Within DFT (r2SCAN), the Zn_Al–V_Al complex in alpha-Al2O3 (global-minimum configuration found for each charge state) (remark: the spin is unsure; the supercell may bias an open shell's anisotropy; not checked against measurements) is found to have a strain derivative of the defect formation energy, dE_f/dε, for biaxial tension in the (001) plane, q = -1, EF at the VBM of -263 meV/%, a lowest slope of formation energy vs. tensile strain among defect orientations, uniaxial stress along [100], charge -1, Fermi level at the valence band maximum of -108 meV/% and a strain coefficient of the formation energy (tension positive) for uniaxial loading along [100] with free lateral relaxation, most positive over orientations, charge -1, Fermi level at EV of -83 meV/%.

The N_O–Ti_Zr complex in monoclinic ZrO2 (P2_1/c, #14) (global-minimum configuration found for each charge state) was studied in DD-r2SCAN (remark: the supercell may bias an open shell's anisotropy; not checked against measurements), where its strain derivative of the defect formation energy, dE_f/dε, for biaxial tension in the (001) plane, q = +2, EF at the VBM equals 126 meV/% and its strain derivative of the defect formation energy under uniaxial tension along [100], charge state +2, Fermi level at the VBM equals 55 meV/%.

The Nb_Hf–Si_Hf complex in monoclinic HfO2 (global-minimum configuration found for each charge state) was studied in DD-r2SCAN (remark: the supercell may bias an open shell's anisotropy; not checked against measurements), where its strain derivative of the defect formation energy, dE_f/dε, for biaxial tension in the (001) plane, q = -1, EF at the VBM equals 223 meV/% and its strain derivative of the defect formation energy under uniaxial tension along [100], charge state -1, Fermi level at the VBM equals -17 meV/%.

The B_Mg–Ti_Mg complex in B1 MgO (global-minimum configuration found for each charge state) was studied in hybrid DFT (HSE06) (remark: the supercell may bias an open shell's anisotropy; not checked against measurements), where its lower bound over defect orientations of the formation energy change per unit tensile biaxial strain in the (001) plane, charge +2, Fermi level at VBM equals -102 meV/%, its maximum dE_f/dε over defect orientations for biaxial tensile strain in the (001) plane, q = +2, EF at the VBM equals -57 meV/%, its lowest slope of formation energy vs. tensile strain among defect orientations, uniaxial stress along [110], charge +2, Fermi level at the valence band maximum equals -71 meV/% and its strain coefficient of the formation energy (tension positive) for uniaxial loading along [110] with free lateral relaxation, most positive over orientations, charge +2, Fermi level at EV equals -6 meV/%.

Within DFT (r2SCAN), Ga on In's site next to a vacancy of In in bixbyite In2O3 (Ia-3) (in its lowest form at each charge) (remark: the supercell may bias an open shell's anisotropy; not checked against measurements) is found to have a lowest (most negative or least positive) strain derivative of the formation energy among defect orientations, (001) biaxial tension, q = 0 of 57 meV/%, a maximum dE_f/dε over defect orientations for biaxial tensile strain in the (001) plane, charge state 0 of 79 meV/%, a strain sensitivity of the defect formation energy under [110] uniaxial tensile stress, signed minimum over orientations (q = 0) of -22 meV/% and a maximum ∂E_form/∂ε over orientations, uniaxial tension along [110] with lateral relaxation, charge state 0 of 73 meV/%.

C on O's site next to C on O's site in alpha-quartz SiO2 (P3221) (in its lowest form at each charge) was studied in DFT (r2SCAN) (remark: the supercell may bias an open shell's anisotropy; depends on the cell's size; not checked against measurements), where its strain derivative of the defect formation energy, dE_f/dε, for biaxial tension in the (001) plane, q = -1, EF at the VBM equals 33 meV/%, its lowest slope of formation energy vs. tensile strain among defect orientations, uniaxial stress along [100], charge -1, Fermi level at the valence band maximum equals -50 meV/% and its strain coefficient of the formation energy (tension positive) for uniaxial loading along [100] with free lateral relaxation, most positive over orientations, charge -1, Fermi level at EV equals 68 meV/%.

Within hybrid DFT (HSE06), Sr on Hf's site next to Ta on Hf's site in HfZrO4 (Pc) (an ordered alloy, in its lowest form at each charge) (remark: the supercell may bias an open shell's anisotropy; not checked against measurements) is found to have a strain derivative of the defect formation energy, dE_f/dε, for biaxial tension in the (001) plane, q = -2, EF at the VBM of -215 meV/% and a strain derivative of the defect formation energy under uniaxial tension along [100], charge state -2, Fermi level at the VBM of -15 meV/%.

Within DFT (r2SCAN), the La_Ca–Na_Ca complex in cubic CaF2 (global-minimum configuration found for each charge state) (remark: the supercell may bias an open shell's anisotropy; not checked against measurements) is found to have a lower bound over defect orientations of the formation energy change per unit tensile biaxial strain in the (001) plane, charge +1, Fermi level at VBM of -144 meV/%, a maximum dE_f/dε over defect orientations for biaxial tensile strain in the (001) plane, q = +1, EF at the VBM of -73 meV/%, a lowest slope of formation energy vs. tensile strain among defect orientations, uniaxial stress along [110], charge +1, Fermi level at the valence band maximum of -39 meV/% and a strain coefficient of the formation energy (tension positive) for uniaxial loading along [110] with free lateral relaxation, most positive over orientations, charge +1, Fermi level at EV of -18 meV/%.